Simulation summary

compound & space group & system & theory & remark & calculated energy gap [eV] \\
\hline
tetragonal nickel tin selenide (Ni$_6$SnSe$_2$) & I4mm, no. 107 & (100) facet, 7.3 Å thin film & HSE & - & 0.0 \\
monoclinic silver zinc gallium telluride (AgZnGaTe$_3$) & Cm, no. 8 & - & HSE & - & 0.9 \\
Y5RuAg4 & P4/mmm & - & HSE12s & - & 0.0 \\
Y6NiBr10 & P-1 & - & HISS & - & 1.1 \\
trigonal MgLaCu$_2$Ga$_2$ intermetallic & P$\bar{3}$m1, no. 164 & (11$\bar{2}$0) facet, 8.5 Å thin film & GGA-PBEsol & - & 0.0 \\
monoclinic Ta$_5$Pt intermetallic & C2/m, no. 12 & (100) facet, 9.6 Å thin film & HSE & - & 0.0 \\
monoclinic ordered Zr$_{0.5}$Ti$_{0.5}$Ag$_4$ & C2/m, no. 12 & - & vdW-DF3-opt2 & - & 0.0 \\
hafnium tungsten titanium oxide (HfWTi$_2$O$_8$) & - & (100) slab, film thickness ca. 10 Å, Miller indices {100} referred to the underlying tetragonal lattice & HSE & doubtful & 0.2 \\